[B1WC] MgZnSe2 (P3m1): computed band gap E_g = 2.61 eV
[HSE06] hexagonal niobium diboride, biaxial ε_∥ = +1.6%, (10-10) plane: computed band gap E_g = 0.00 eV; vs observed: unstrained NbB2 (AlB2 type, P6/mmm): band gap = 0 eV (a metal, no gap)